crystal; system; functional; remark; calculated band gap [eV]
rutile modification of TiO2; (001)-oriented film, 25% of the strain needed to match MoO2, I212121 symmetry; HSE06 on r²SCAN+rVV10 geometries; "not checked against measurements; its symmetry isn't settled"; 3.44